DFT results

When the NbYN2S(11-20) surface (space group P-6m2, no. 187) (3.6 Å film) is calculated with HSE06@PBE, the calculated Eg is 2.5 eV.
When BN (space group F-43m) is calculated with HSE06, the calculated Eg is 5.9 eV. In experiments on it, the band gap is 6.4 eV (zincblende, 300 K, indirect).